First-principles data

Formula, Space group, Method, Result
CoNi2Pt, Pmm2, r²SCAN, (V_xx − V_yy)/V_zz at the Co site 0.19; EFG tensor eigenvalue V_zz for Pt -11.1 ×10²¹ V/m²; (V_xx − V_yy)/V_zz at the Pt site 0.78
La4Mg, I4/mmm, r²SCAN, (V_xx − V_yy)/V_zz at the Mg site 0.00
PdAu2Bi2Sb2, C2/m, r2SCAN+rVV10, (V_xx − V_yy)/V_zz at the Sb site 0.16
La2PtZn3Ge4, P-4m2, r²SCAN, (V_xx − V_yy)/V_zz at the La site 0.19; EFG tensor eigenvalue V_zz for Pt -8.24 ×10²¹ V/m²; (V_xx − V_yy)/V_zz at the Pt site 0.00
NiIrO4, Cmmm, r2SCAN+U, (V_xx − V_yy)/V_zz at the Ni site 0.48; EFG tensor eigenvalue V_zz for Ir 28.8 ×10²¹ V/m²; (V_xx − V_yy)/V_zz at the Ir site 0.96
LiOsO2F2, P21/c, r²SCAN, (V_xx − V_yy)/V_zz at the Li site 0.27; EFG tensor eigenvalue V_zz for Os -21.5 ×10²¹ V/m²; (V_xx − V_yy)/V_zz at the Os site 0.14
Fe2Rh6Ir, C2/m, r²SCAN, (V_xx − V_yy)/V_zz at the Fe site 0.63; EFG tensor eigenvalue V_zz for Ir 4.95 ×10²¹ V/m²; (V_xx − V_yy)/V_zz at the Ir site 0.71; unsigned quadrupole coupling constant (QCC) of Ir 97.6 MHz; highest zero-field quadrupole resonance frequency of the Ir nuclei 52.7 MHz
ScNiIrSi2, I-4m2, r²SCAN, (V_xx − V_yy)/V_zz at the Ni site 0.19
ordered Hf0.5Zr1.5C, P-3m1, r²SCAN, (V_xx − V_yy)/V_zz at the Hf site 0.00
TaMnCoIr, Pmmm, r²SCAN, (V_xx − V_yy)/V_zz at the Co site 0.35
Ta2Mn3Ir, R-3m, r²SCAN, (V_xx − V_yy)/V_zz at the Mn site 0.37
Zr3Rh2IrZn3, P-62m, r²SCAN, (V_xx − V_yy)/V_zz at the Zr site 0.13
Ag2Au4Sn, Cmmm, r²SCAN, (V_xx − V_yy)/V_zz at the Ag site 0.41
Ba4Sr3Ag, P4/mmm, r²SCAN, (V_xx − V_yy)/V_zz at the Ag site 0.00
RhPt3B, Immm, r²SCAN, (V_xx − V_yy)/V_zz at the Rh site 0.72
Sr2RhAuIn4, Amm2, r²SCAN, (V_xx − V_yy)/V_zz at the Rh site 0.29; EFG tensor eigenvalue V_zz for Au 12.5 ×10²¹ V/m²; (V_xx − V_yy)/V_zz at the Au site 0.58; unsigned quadrupole coupling constant (QCC) of Au 165 MHz; highest zero-field quadrupole resonance frequency of the Au nuclei 86.9 MHz
Ca2Ir5SnSi2, P4/mbm, r²SCAN, (V_xx − V_yy)/V_zz at the Si site 0.52
Ru2RhPt6, C2/m, r²SCAN, (V_xx − V_yy)/V_zz at the Ru site 0.63
Y2CoIrGa, Imm2, r²SCAN, (V_xx − V_yy)/V_zz at the Co site 0.60
Ba2Ni2Ge, R-3m, r2SCAN+rVV10, (V_xx − V_yy)/V_zz at the Ba site 0.00; (V_xx − V_yy)/V_zz at the Ge site 0.00
CaCu3Ir4O12, Im-3, r²SCAN, (V_xx − V_yy)/V_zz at the Ir site 0.00; unsigned quadrupole coupling constant (QCC) of Ir 177 MHz; highest zero-field quadrupole resonance frequency of the Ir nuclei 88.5 MHz
LiCaPt2Si2, P-3m1, r²SCAN, (V_xx − V_yy)/V_zz at the Pt site 0.00
YPtCuSi2, I-4m2, r²SCAN, (V_xx − V_yy)/V_zz at the Si site 0.94
Sr2Ca5Ag2, Cmce, r²SCAN, (V_xx − V_yy)/V_zz at the Sr site 0.09; (V_xx − V_yy)/V_zz at the Ag site 0.32